First-principles data

Crystal; Symmetry; Method; States at the Fermi level [per eV per atom]
hexagonal Zr5CuSn3; P6_3/mcm; r2SCAN; 0.75
tetragonal LiRhSn4; I4/mcm; r2SCAN; 0.20